Simulation summary

one-shot HSE06 on r²SCAN+rVV10 orbitals and geometries predicts that a polar o-phase (Pca21) Hf0.5Zr0.5O2 (100) film with 6 layers of metal ions and vacuum on both sides ([001] polar axis, Hf and Zr on alternating atomic planes, H2O adsorbed on both surfaces at 1 per 26 Å² each) (remark: not checked against measurements; sensitive to the arrangement of H; the k-mesh can miss a band edge) has an ionization energy at the positive polar face of 7.69 eV, an IP (P⁻ surface) of 7.90 eV, an Eea (positively polarised face) of 2.05 eV, an electron affinity of the negative polar surface of 2.25 eV and a calculated band-gap energy (counting any surface states) of 5.64 eV.
one-shot HSE06 on r²SCAN+rVV10 orbitals and geometries gives a T-phase (P42/nmc) HfO2 (112) film with 8 layers of metal ions and vacuum on both sides ((a, b, c) = (3.6, 3.6, 5.2) Å for indexing, 2:1 F-for-O exchange on both faces, 3 O replaced per face per 36 Å² cell) (remark: not checked against measurements; the film left that phase as it relaxed, and what it became depends on the search; the k-mesh can miss a band edge) an ionization energy averaged over both surfaces of 10.64 eV, an electron affinity E_vac − EC (avg. of both sides) of 4.04 eV and a calculated band-gap energy (counting any surface states) of 6.61 eV.